DFT results

Compound	Symmetry	System	Method	Result
K2Zn6O7	P4_2/mnm	-	DFT (r2SCAN)	density 4.98 g cm⁻³; energy above the convex hull of competing phases 6 meV per atom; cohesive energy 3.63 eV atom⁻¹
MgHg4Te5	I-4m2	(001) surface plane	DFT (r2SCAN)	surface energy σ 0.14 J m-2
Tb3CuGa3	C2/m	-	DFT (r2SCAN)	shear modulus of elasticity 46 GPa; E-modulus 115 GPa
ZnGaPS	R3m	-	DFT (r2SCAN)	formation energy -0.73 eV atom⁻¹